Computed values

Q: What does transition-state theory on optB88-vdW//r2SCAN+rVV10 give for the reaction O-H* + Mo(C6H6)2 → O-Mo(C6H6)(C6H6·H)* at a full inhibitor layer of bis(dimethylamino)dimethylsilane (bound by SiMe2(NMe2)2 + H* → SiC4H12N* + C2H7N; 2.1 per nm²) on amorphous SiO2 with 4.1 OH per nm² (1.45 nm² cell, gas at 10 Pa) (remark: not checked against measurements; a structure isn't fully relaxed; one patch of a glass that a learned potential made; the product can fall back, so it assumes a further step that takes 1 s; the slab has a lower form; with estimated vibrations)?
A: The log10 of the site-normalized net reaction rate in s⁻¹ at 150 °C, with competing channels neglected is -23.1, the log10 of the site-normalized net reaction rate in s⁻¹ at 250 °C, with competing channels neglected is -21.4 and the log10 of the site-normalized net reaction rate in s⁻¹ at 350 °C, with competing channels neglected is -20.2.